DFT results

At the GGA-PBEsol level, a Sn dopant on a Ga site (Sn_Ga) in LiAg2Ga (Fm-3m) (substitution level 1/8) shows a substitution energy of 0.14 eV.

At the GGA-PBEsol level, the ordered Zr0.5Ti0.5Si2(001) surface (P2/c) (6.4 Å thick) shows a work function of 4.20 eV.